Crystal & Space group & Functional & Calculated E$_g$^dir [eV] \\
\hline
AgLiB$_2$Se$_4$ & I$\bar{4}$ & vdW-DF3-opt1 & 2.170 \\